Calculated properties

Formula & Case & Functional & Remark & O 1s binding energy shift without final-state effects, relative to the O average in the defect-free film [eV] & Defect-induced initial-state shift in the O 1s binding energy of the same atom [eV] \\
\hline
amorphous form of InGaZnO$_{4}$ & O atom (bonded to 4 Zn; 3.64 Å from the defect) at interstitial H (charge -1; as H on metal; nearest metals Zn at 1.8 Å, In at 1.8 Å, In at 2.6 Å, In at 3.2 Å and Ga at 3.3 Å) & r2SCAN & not checked against measurements; a learned potential made the glass; usually not the lowest form at this charge; includes a lasting rearrangement of the glass; without the cell's charged background, about 0.2 eV higher per unit of positive charge; with the core hole its sign may differ & -0.06 & -0.05 \\